{"compound": "In3Hg2Ag3Te8", "space_group": "P-4", "method": "r2SCAN+rVV10", "ΔH_f [eV per atom]": -0.28}
{"compound": "GaPdF6", "space_group": "P-1", "method": "r2SCAN", "ΔH_f [eV per atom]": -2.14}
{"compound": "SnAg2TeS2", "space_group": "Cmc2_1", "method": "r2SCAN+rVV10", "ΔH_f [eV per atom]": -0.22}
{"compound": "Ba2TeF2", "space_group": "I4/mmm", "method": "r2SCAN+rVV10", "ΔH_f [eV per atom]": -3.40}
{"compound": "tetragonal AuCsCl3 perovskite", "space_group": "I4/mmm", "method": "r2SCAN+rVV10", "ΔH_f [eV per atom]": -1.32}
{"compound": "MgCdTeSe", "space_group": "R3m", "method": "r2SCAN+rVV10", "ΔH_f [eV per atom]": -0.92}
{"compound": "Mg4Ag3F12", "space_group": "Im-3", "method": "r2SCAN", "ΔH_f [eV per atom]": -2.86}
{"compound": "RhScCa3O6", "space_group": "R-3c", "method": "r2SCAN", "ΔH_f [eV per atom]": -2.88}
{"compound": "ThCu2K2S4", "space_group": "C2/m", "method": "r2SCAN", "ΔH_f [eV per atom]": -1.43}
{"compound": "UPSe", "space_group": "P4/nmm", "method": "r2SCAN", "ΔH_f [eV per atom]": -1.31}
{"compound": "PdUAs2", "space_group": "P4/nmm", "method": "r2SCAN", "ΔH_f [eV per atom]": -0.81}
{"compound": "InAsSe3", "space_group": "Cmc2_1", "method": "r2SCAN+rVV10", "ΔH_f [eV per atom]": -0.40}